Simulation summary

Formula, Symmetry, Case, Theory, Remark, "Adsorption energy per N atom (against ½ N2, negative if bound, without zero-point energy) [eV]"
Al3Sc, "Pm-3m, cubic", "substrate-free layer, 0.71 nm thick, parallel to the (111) plane, 3 atomic layers, with 3.5 N atoms/nm² adsorbed in an ordered layer on the top face", RPBE on rescaled r²SCAN geometries, not checked against measurements, -0.94
MoP, "P-6m2, hexagonal", "substrate-free layer, 1.12 nm thick, parallel to the (10-10) plane, 8 atomic layers, unlike faces with the top one P-terminated, with 9.7 N atoms/nm² adsorbed in an ordered layer on the top face", PBEsol on rescaled r²SCAN geometries, not checked against measurements, 0.78
Ir, "Fm-3m, cubic", "substrate-free layer, 1.09 nm thick, parallel to the (110) plane, 8 atomic layers, with 9.5 N atoms/nm² adsorbed in an ordered layer on the top face", r²SCAN, "not checked against measurements; the adsorbed layer is unstable against desorbing as molecules; for the clean film: magnetic here, unlike the bulk, perhaps spuriously", 0.59
TiSi2, Fddd, "free-standing 0.64 nm thick (001) film, with a the shortest axis and c the longest, 3 atomic layers, with 5.1 N atoms/nm² adsorbed in an ordered layer on the top face", PBEsol on rescaled r²SCAN geometries, not checked against measurements, -1.57
RuAl, "Pm-3m, cubic", "substrate-free layer, 0.75 nm thick, parallel to the (100) plane, 5 atomic layers, both faces Al-terminated, with 5.6 N atoms/nm² adsorbed in an ordered layer on the top face", r²SCAN, not checked against measurements; the adsorbed layer is unstable against desorbing as molecules, 0.13
IrAl, "Pm-3m, cubic", "substrate-free layer, 0.64 nm thick, parallel to the (110) plane, 3 atomic layers, with 7.9 N atoms/nm² adsorbed in an ordered layer on the top face", PBEsol on rescaled r²SCAN geometries, not checked against measurements, 0.54
CoSi2, Fm-3m, "free-standing 0.71 nm thick (100) film, 5 atomic layers, both faces Si-terminated, with 7.1 N atoms/nm² adsorbed in an ordered layer on the top face", PBEsol on rescaled r²SCAN geometries, not checked against measurements, -0.94
Ru, "P6_3/mmc, hexagonal", "substrate-free layer, 0.64 nm thick, parallel to the (0001) plane, 3 atomic layers, with 7.9 N atoms/nm² adsorbed in an ordered layer on the top face", PBEsol on rescaled r²SCAN geometries, not checked against measurements, -0.62
Ta, Im-3m, "free-standing 1.17 nm thick (110) film, 5 atomic layers, with 6.5 N atoms/nm² adsorbed in an ordered layer on the top face", r²SCAN, not checked against measurements, -2.41